formula, space group, case, functional, result, expt.
half-Heusler BiPdSc, -, -, r²SCAN, total magnetic moment per atom 0.00 Bohr magnetons per atom, -
rutile (O2Ti), -, (301) surface, r2SCAN+U+rVV10, surface energy σ 1.43 J m-2, "O2Ti (rutile, P42/mnm): mean surface energy = 2.2 J/m² (anhydrous surface)"
O2Se, P4_2/mbc, -, r²SCAN, B0 25 GPa, -
calcite-type CO3Zn, -, -, r2SCAN+rVV10, calculated band gap 4.40 eV, -
AlLiS4Sn, I-4, -, r2SCAN+rVV10, G-modulus 18 GPa; Young's modulus E 45 GPa, -
scheelite GeHfO4, -, -, derived from the RPA on formation and cohesion (on r2SCAN's orbitals), E_form(RPA) normalised by the number of O atoms -4.29 eV, -
(013) GaLa2Ni surface, Amm2, no spin, r2SCAN+rVV10, surface energy σ 1.05 J m-2, -
As3Li5Ti, C2/c, -, HSE06, calculated direct band gap 1.38 eV; volumetric mass density 3.15 g cm⁻³; E_compound − E_competing phases 4 meV/atom, -